Task: estimate the LDA result for Pca2₁ ZrO₂ with 3.12% Sr on cation sites, compensated by vacancies on 1.56% of O sites (no applied stress, random alloy modelled by one Zr₃₁SrO₆₃ SQS, single-domain, axis convention: 1 the longest axis, 3 parallel to P on the fluorite-referenced branch) (remark: not checked against measurements).
Answer: elastic constant C44 83 GPa, elastic constant C55 85 GPa and elastic constant C66 116 GPa

Task: estimate the GGA-PBEsol result for Pca2₁ HfO₂ with 3.12% Mn on cation sites, compensated by vacancies on 1.56% of O sites (no applied stress, random alloy modelled by one Hf₃₁MnO₆₃ SQS, single-domain, axis convention: 1 the longest axis, 3 parallel to P on the fluorite-referenced branch) (remark: not checked against measurements).
Answer: elastic constant C44 84 GPa, elastic constant C55 84 GPa and elastic constant C66 122 GPa

Q: What does HSE give for Pca2₁ ZrO₂ with 3.12% Pb on cation sites, compensated by vacancies on 1.56% of O sites (no applied stress, random alloy modelled by one Zr₃₁PbO₆₃ SQS, single-domain, axis convention: 1 the longest axis, 3 parallel to P on the fluorite-referenced branch) (remark: not checked against measurements)?
A: The elastic constant C44 is 85 GPa, the elastic constant C55 is 76 GPa and the elastic constant C66 is 110 GPa.

Task: estimate the LDA result for HfO₂ (polar orthorhombic, No. 29) doped with La and Ta on 12.5% and 12.5% of the cation sites respectively (no applied stress, random alloy modelled by one Hf₂₄La₄Ta₄O₆₄ SQS, single-domain, axis convention: 1 the longest axis, 3 parallel to P on the fluorite-referenced branch) (remark: not checked against measurements).
Answer: elastic constant C44 86 GPa, elastic constant C55 80 GPa and elastic constant C66 120 GPa

Task: estimate the LDA result for ZrO₂ (polar orthorhombic, No. 29) doped with La and W on 6.25% and 3.12% of the cation sites respectively (no applied stress, random alloy modelled by one Zr₂₉La₂WO₆₄ SQS, single-domain, axis convention: 1 the longest axis, 3 parallel to P on the fluorite-referenced branch) (remark: not checked against measurements).
Answer: elastic constant C44 82 GPa, elastic constant C55 83 GPa and elastic constant C66 117 GPa

Task: estimate the r²SCAN+rVV10 result for Pca2₁ HfO₂ with 6.25% Sc on cation sites, compensated by vacancies on 1.56% of O sites ((001) layer strained biaxially by +1%, random alloy modelled by a single Hf₃₀Sc₂O₆₃ SQS, no domain walls, long axis as 1 and polarization direction as 3, fluorite taken as the nonpolar reference) (remark: not checked against measurements).
Answer: elastic constant C44 89 GPa, elastic constant C55 84 GPa and elastic constant C66 119 GPa

Task: estimate the GGA-PBEsol result for polar orthorhombic (Pca21) Hf0.5Zr0.5O2 with Y on 6.25% of the cation sites and compensating vacancies on 1.56% of the O sites ((111) film at 0% biaxial strain, one quasi-random Hf15Zr15Y2O63 cell, single domain, axis 1 the long one and 3 along the polarization as counted from fluorite) (remark: not checked against measurements).
Answer: elastic constant C44 80 GPa, elastic constant C55 77 GPa and elastic constant C66 112 GPa

Task: estimate the r²SCAN+rVV10 result for polar orthorhombic (Pca21) Hf0.5Zr0.5O2 with Ti on 6.25% of the cation sites ((001) film at -3% biaxial strain, one quasi-random Hf15Zr15Ti2O64 cell, single domain, axis 1 the long one and 3 along the polarization as counted from fluorite) (remark: not checked against measurements).
Answer: elastic constant C44 96 GPa, elastic constant C55 110 GPa and elastic constant C66 161 GPa

Task: estimate the GGA-PBEsol result for Pca2₁ ZrO₂ with 6.25% Nd on cation sites, compensated by vacancies on 1.56% of O sites ((001) layer strained biaxially by +2%, random alloy modelled by a single Zr₃₀Nd₂O₆₃ SQS, no domain walls, long axis as 1 and polarization direction as 3, fluorite taken as the nonpolar reference) (remark: not checked against measurements).
Answer: elastic constant C44 72 GPa, elastic constant C55 53 GPa and elastic constant C66 83 GPa

Task: estimate the GGA-PBEsol result for ZrO₂ (polar orthorhombic, No. 29) doped with Mg and W on 3.12% and 3.12% of the cation sites respectively (no applied stress, random alloy modelled by one Zr₃₀MgWO₆₄ SQS, single-domain, axis convention: 1 the longest axis, 3 parallel to P on the fluorite-referenced branch) (remark: not checked against measurements).
Answer: elastic constant C44 78 GPa, elastic constant C55 79 GPa and elastic constant C66 113 GPa

Task: estimate the r²SCAN result for the polar Pca2₁ phase of Hf₀.₅Zr₀.₅O₂ with 6.25 cat.% Si ((111) layer strained biaxially by 0%, random alloy modelled by a single Hf₁₅Zr₁₅Si₂O₆₄ SQS, no domain walls, long axis as 1 and polarization direction as 3, fluorite taken as the nonpolar reference) (remark: not checked against measurements).
Answer: elastic constant C44 80 GPa, elastic constant C55 1 GPa and elastic constant C66 89 GPa

Task: estimate the LDA result for HfO₂ in space group Pca2₁ (No. 29) (coherently strained (011) film, 0% biaxial, single ferroelectric domain, 1-axis long, 3-axis parallel to the fluorite-referenced polarization) (remark: not checked against measurements).
Answer: elastic constant C44 97 GPa, elastic constant C55 103 GPa and elastic constant C66 145 GPa